{"formula": "Al3Sc", "sg": "Pm-3m", "case": "free-standing 0.71 nm thick (111) film, 3 atomic layers, with 3.5 H atoms/nm² adsorbed in an ordered layer on the top face", "xc": "PBEsol on rescaled r2SCAN geometries", "remark": "not checked against measurements", "energy of adsorption per hydrogen atom from 1/2 H2, negative when bound, neglecting zero-point vibrations [eV]": -0.50}
{"formula": "a bilayer of MoSSe (S-Mo-Se from the bottom) on MoSSe (Se-Mo-S from the bottom) in AbA BaB stacking", "case": "sites lettered from the bottom, anions in capitals", "xc": "optB86b-vdW", "remark": "not checked against measurements", "valence band maximum with respect to the top-surface vacuum level [eV]": -4.860, "CBM energy referenced to the top-surface vacuum level [eV]": -3.878}